Compound & Space group & Theory & Result \\
\hline
Na3B20 & Cmmm & DFT (r2SCAN) & nearest neighbours (B–B) 1.64 Å; nearest neighbours (Na–B) 2.67 Å \\
ZnH2C4O4 & C2/c & DFT (r2SCAN) & nearest neighbours (H–C) 1.08 Å; nearest neighbours (C–O) 1.26 Å; nearest neighbours (Zn–O) 1.94 Å \\
SrMgCr(PO4)2 & P-1 & r²SCAN+U & nearest neighbours (P–O) 1.51 Å; nearest neighbours (Cr–O) 1.98 Å; nearest neighbours (Mg–O) 2.06 Å; nearest neighbours (Sr–O) 2.50 Å \\
Ca2Y3Se6 & C2/m & r²SCAN+rVV10 & nearest neighbours (Y–Se) 2.86 Å; nearest neighbours (Ca–Se) 2.92 Å \\
Rb2ZnGeCl6 & R-3 & r²SCAN+rVV10 & nearest neighbours (Zn–Cl) 2.45 Å; nearest neighbours (Ge–Cl) 2.61 Å; nearest neighbours (Rb–Cl) 3.43 Å \\
Li2MgHgF8 & Cmmm & DFT (r2SCAN) & nearest neighbours (Li–F) 1.91 Å; nearest neighbours (Mg–F) 1.92 Å; nearest neighbours (Hg–F) 2.06 Å \\
Sc6Pd5 & Cmmm & DFT (r2SCAN) & nearest neighbours (Sc–Pd) 2.81 Å \\
Y3PtAgAuIn3 & P-6 & DFT (r2SCAN) & nearest neighbours (Ag–In) 2.81 Å; nearest neighbours (Au–In) 2.90 Å; nearest neighbours (Pt–In) 2.91 Å; nearest neighbours (Y–Pt) 2.98 Å \\
CaLaMgAl & F-43m & DFT (r2SCAN) & nearest neighbours (Ca–Al) 3.33 Å; nearest neighbours (La–Mg) 3.33 Å \\
FePdPt2 & R3m & DFT (r2SCAN) & nearest neighbours (Fe–Pt) 2.62 Å; nearest neighbours (Pd–Pd) 2.75 Å \\
DyFe4Ge2 & P42/mnm & DFT (r2SCAN) & nearest neighbours (Fe–Ge) 2.43 Å; nearest neighbours (Dy–Ge) 2.96 Å \\
Sc2PtCu & P4/mmm & DFT (r2SCAN) & nearest neighbours (Sc–Cu) 2.82 Å; nearest neighbours (Sc–Pt) 2.82 Å \\
Sc4Ag2ZnIn & R-3m & DFT (r2SCAN) & nearest neighbours (Sc–Zn) 2.86 Å; nearest neighbours (Sc–Ag) 2.91 Å; nearest neighbours (Sc–In) 3.02 Å \\
Sr2MgIn8 & P4/mmm & DFT (r2SCAN) & nearest neighbours (Mg–In) 2.96 Å; nearest neighbours (In–In) 3.20 Å; nearest neighbours (Sr–In) 3.36 Å \\
Tl2CuCdF6 & I4/mmm & r²SCAN+U & nearest neighbours (Cu–F) 1.93 Å; nearest neighbours (Cd–F) 2.18 Å; nearest neighbours (Tl–F) 2.95 Å \\
ScCr6GaGe5 & Pm & DFT (r2SCAN) & nearest neighbours (Cr–Cr) 2.48 Å; nearest neighbours (Cr–Ge) 2.54 Å; nearest neighbours (Cr–Ga) 2.59 Å; nearest neighbours (Ge–Ge) 2.63 Å; nearest neighbours (Sc–Ge) 2.85 Å \\
CsHgAmSe3 & Cmcm & r²SCAN+rVV10 & nearest neighbours (Hg–Se) 2.61 Å; nearest neighbours (Am–Se) 2.95 Å; nearest neighbours (Cs–Se) 3.58 Å \\
NbNiPd6 & Fmmm & DFT (r2SCAN) & nearest neighbours (Pd–Pd) 2.69 Å; nearest neighbours (Nb–Pd) 2.71 Å; nearest neighbours (Ni–Pd) 2.71 Å \\
Zr5NbRu6 & Immm & DFT (r2SCAN) & nearest neighbours (Nb–Ru) 2.77 Å; nearest neighbours (Zr–Ru) 2.77 Å \\
Sn4Bi2Sb & R-3m & r²SCAN+rVV10 & nearest neighbours (Sn–Bi) 3.05 Å; nearest neighbours (Sn–Sb) 3.05 Å \\
manganomanganic oxide (Mn3O4) & C2/m & r²SCAN+U & nearest neighbours (Mn–O) 1.88 Å \\
YMnC2 & Amm2 & DFT (r2SCAN) & nearest neighbours (C–C) 1.41 Å; nearest neighbours (Mn–C) 1.98 Å; nearest neighbours (Y–C) 2.61 Å \\
Rb2K2HgP2 & R-3m & r²SCAN+rVV10 & nearest neighbours (Hg–P) 2.38 Å; nearest neighbours (Rb–P) 3.38 Å; nearest neighbours (K–P) 3.40 Å \\
Cs4PCl & R-3m & r²SCAN+rVV10 & nearest neighbours (Cs–P) 3.30 Å; nearest neighbours (Cs–Cl) 3.58 Å \\
KVBr4 & P-1 & r²SCAN+U+rVV10 & nearest neighbours (V–Br) 2.51 Å; nearest neighbours (K–Br) 3.24 Å \\
NiTi2O5 & C2/c & r²SCAN+U & nearest neighbours (Ti–O) 1.82 Å; nearest neighbours (Ni–O) 2.06 Å \\
Co5Ge3 & C2/c & DFT (r2SCAN) & nearest neighbours (Co–Ge) 2.35 Å; nearest neighbours (Co–Co) 2.41 Å \\
K3Ir2H9 & P63/mmc & DFT (r2SCAN) & nearest neighbours (Ir–H) 1.61 Å; nearest neighbours (K–H) 2.81 Å \\
HfNi6Si4 & P-6m2 & DFT (r2SCAN) & nearest neighbours (Ni–Si) 2.23 Å; nearest neighbours (Hf–Si) 2.81 Å \\
Tl2Ba3UO9 & P-3m1 & DFT (r2SCAN) & nearest neighbours (U–O) 2.07 Å; nearest neighbours (Tl–O) 2.19 Å; nearest neighbours (Ba–O) 2.83 Å \\
Sc6In5Sn & Immm & DFT (r2SCAN) & nearest neighbours (Sc–In) 3.11 Å; nearest neighbours (Sc–Sn) 3.12 Å \\
SrAu2SnGe & P4/nmm & DFT (r2SCAN) & nearest neighbours (Au–Ge) 2.51 Å; nearest neighbours (Au–Sn) 2.85 Å; nearest neighbours (Sr–Au) 3.43 Å \\